Co6Si2B in P-62m was studied in r2SCAN, for the best-conducting or the mean polarisation (remark: above a zero of ε1 at 1.42 eV that is too damped to count), where its lowest plasmon excitation energy (polarization-averaged or polarized along the best-conducting direction) equals 17.88 eV. Y2B3C2 in Cmmm, No. 65 was studied in r2SCAN, for the best-conducting or the mean polarisation (remark: above a zero of ε1 at 1.98 eV that is too damped to count), where its lowest plasmon excitation energy (polarization-averaged or polarized along the best-conducting direction) equals 15.69 eV. RuCu2Zn5 in I4/mmm, No. 139 was studied in r2SCAN, for the best-conducting or the mean polarisation (remark: above a zero of ε1 at 1.12 eV that is too damped to count), where its lowest plasmon excitation energy (polarization-averaged or polarized along the best-conducting direction) equals 14.55 eV. Within r2SCAN+rVV10, for the best-conducting or the mean polarisation, Hf2NbIn in P4/mmm, No. 123 (remark: above a zero of ε1 at 1.74 eV that is too damped to count) is found to have a lowest plasmon excitation energy (polarization-averaged or polarized along the best-conducting direction) of 17.04 eV. Within r2SCAN, for the best-conducting or the mean polarisation, GeAs3Se6 in R3 (wavelength: 2070, thickness: 10) (remark: above a zero of ε1 at 0.38 eV that is too damped to count) is found to have a lowest plasmon excitation energy (polarization-averaged or polarized along the best-conducting direction) of 18.65 eV. TaSe5 in Cmcm, No. 63 was studied in r2SCAN+D4, for the best-conducting or the mean polarisation (remark: above a zero of ε1 at 2.18 eV that is too damped to count), where its lowest plasmon excitation energy (polarization-averaged or polarized along the best-conducting direction) equals 19.77 eV. Within r2SCAN, for the best-conducting or the mean polarisation, V5Ge2B in I4/mcm (remark: above a zero of ε1 at 1.02 eV that is too damped to count) is found to have a lowest plasmon excitation energy (polarization-averaged or polarized along the best-conducting direction) of 20.97 eV. Pt5Te4 in P2_1/c, No. 14 was studied in r2SCAN, for the best-conducting or the mean polarisation (remark: above a zero of ε1 at 2.73 eV that is too damped to count), where its lowest plasmon excitation energy (polarization-averaged or polarized along the best-conducting direction) equals 17.88 eV. La4TaN5 in I4/m, No. 87 was studied in r2SCAN, for the best-conducting or the mean polarisation (remark: above a zero of ε1 at 1.37 eV that is too damped to count), where its lowest plasmon excitation energy (polarization-averaged or polarized along the best-conducting direction) equals 12.61 eV. Within r2SCAN, for the best-conducting or the mean polarisation, Y2AuSi3 in Fmmm, No. 69 (remark: above a zero of ε1 at 0.86 eV that is too damped to count) is found to have a lowest plasmon excitation energy (polarization-averaged or polarized along the best-conducting direction) of 15.60 eV. Within r2SCAN, for the best-conducting or the mean polarisation, Pr3RuGe2 in Pnma, No. 62 (remark: above a zero of ε1 at 0.27 eV that is too damped to count) is found to have a lowest plasmon excitation energy (polarization-averaged or polarized along the best-conducting direction) of 14.00 eV. Ba4SI3 in P2/c, No. 13 was studied in r2SCAN+rVV10, for the best-conducting or the mean polarisation, where its lowest plasmon excitation energy (polarization-averaged or polarized along the best-conducting direction) equals 2.35 eV. Within r2SCAN, for the best-conducting or the mean polarisation, LaAu2Bi in P6_3/mmc, No. 194 (remark: above a zero of ε1 at 1.27 eV that is too damped to count) is found to have a lowest plasmon excitation energy (polarization-averaged or polarized along the best-conducting direction) of 10.96 eV. Within r2SCAN, for the best-conducting or the mean polarisation, HoRh3Si7 in R-3c, No. 167 (remark: above a zero of ε1 at 0.31 eV that is too damped to count) is found to have a lowest plasmon excitation energy (polarization-averaged or polarized along the best-conducting direction) of 19.76 eV. Sr3Sn5O12 in Ia-3d, No. 230 was studied in r2SCAN, for the best-conducting or the mean polarisation, where its lowest plasmon excitation energy (polarization-averaged or polarized along the best-conducting direction) equals 1.48 eV. Hf2Sn in Pnma, No. 62 was studied in r2SCAN, for the best-conducting or the mean polarisation (remark: above a zero of ε1 at 0.61 eV that is too damped to count), where its lowest plasmon excitation energy (polarization-averaged or polarized along the best-conducting direction) equals 17.29 eV. Within r2SCAN, for the best-conducting or the mean polarisation, U2Co3Si in P6_3/mmc, No. 194 (remark: above a zero of ε1 at 0.72 eV that is too damped to count) is found to have a lowest plasmon excitation energy (polarization-averaged or polarized along the best-conducting direction) of 17.78 eV. V2Fe3Si in I4_1/amd, No. 141 was studied in r2SCAN, for the best-conducting or the mean polarisation (remark: above a zero of ε1 at 0.47 eV that is too damped to count), where its lowest plasmon excitation energy (polarization-averaged or polarized along the best-conducting direction) equals 19.28 eV. Within r2SCAN, for the best-conducting or the mean polarisation, La3Cu2Ge4 in P-62m, No. 189 (remark: above a zero of ε1 at 0.56 eV that is too damped to count) is found to have a lowest plasmon excitation energy (polarization-averaged or polarized along the best-conducting direction) of 13.46 eV. Within r2SCAN+rVV10, for the best-conducting or the mean polarisation, AuCu3-type ThSn3 is found to have a lowest plasmon excitation energy (polarization-averaged or polarized along the best-conducting direction) of 14.23 eV. ScHfSn in P4/nmm, No. 129 was studied in r2SCAN, for the best-conducting or the mean polarisation (remark: above a zero of ε1 at 1.13 eV that is too damped to count), where its lowest plasmon excitation energy (polarization-averaged or polarized along the best-conducting direction) equals 15.06 eV. Within r2SCAN+rVV10, for the best-conducting or the mean polarisation, Zr2ZnAl3 in R-3m, No. 166 (remark: above a zero of ε1 at 0.52 eV that is too damped to count) is found to have a lowest plasmon excitation energy (polarization-averaged or polarized along the best-conducting direction) of 16.24 eV. Ti4AsN3 in P6_3/mmc, No. 194 was studied in r2SCAN, for the best-conducting or the mean polarisation (remark: above a zero of ε1 at 0.65 eV that is too damped to count), where its lowest plasmon excitation energy (polarization-averaged or polarized along the best-conducting direction) equals 16.13 eV. Within r2SCAN, for the best-conducting or the mean polarisation, Ho3Fe4Ge4 in Immm, No. 71 (remark: above a zero of ε1 at 0.47 eV that is too damped to count) is found to have a lowest plasmon excitation energy (polarization-averaged or polarized along the best-conducting direction) of 16.28 eV. Within r2SCAN, for the best-conducting or the mean polarisation, Ni6AlSi in P4/mmm, No. 123 (remark: above a zero of ε1 at 0.33 eV that is too damped to count) is found to have a lowest plasmon excitation energy (polarization-averaged or polarized along the best-conducting direction) of 19.71 eV. Within r2SCAN+rVV10, for the best-conducting or the mean polarisation, La4As3S in Cmmm, No. 65 is found to have a lowest plasmon excitation energy (polarization-averaged or polarized along the best-conducting direction) of 1.05 eV. Within r2SCAN, for the best-conducting or the mean polarisation, NbTe5 in Cmcm, No. 63 (remark: above a zero of ε1 at 1.41 eV that is too damped to count) is found to have a lowest plasmon excitation energy (polarization-averaged or polarized along the best-conducting direction) of 17.91 eV. Zr4AlC3 in P6_3/mmc, No. 194 was studied in r2SCAN, for the best-conducting or the mean polarisation (remark: above a zero of ε1 at 0.96 eV that is too damped to count), where its lowest plasmon excitation energy (polarization-averaged or polarized along the best-conducting direction) equals 16.71 eV. Within r2SCAN, for the best-conducting or the mean polarisation, ScMgMo in P4/nmm, No. 129 is found to have a lowest plasmon excitation energy (polarization-averaged or polarized along the best-conducting direction) of 11.13 eV. Pd5Se4 in P2_1/c, No. 14 was studied in r2SCAN, for the best-conducting or the mean polarisation (remark: above a zero of ε1 at 3.38 eV that is too damped to count), where its lowest plasmon excitation energy (polarization-averaged or polarized along the best-conducting direction) equals 16.52 eV. BiPt2Te3 in P-3m1, No. 164 was studied in r2SCAN, for the best-conducting or the mean polarisation (remark: above a zero of ε1 at 9.68 eV that is too damped to count), where its lowest plasmon excitation energy (polarization-averaged or polarized along the best-conducting direction) equals 18.09 eV. Within PBEsol, for the best-conducting or the mean polarisation, Li2PdIn in F-43m, No. 216 (wavelength: 532, thickness: 10) (remark: above a zero of ε1 at 3.84 eV that is too damped to count) is found to have a lowest plasmon excitation energy (polarization-averaged or polarized along the best-conducting direction) of 6.62 eV.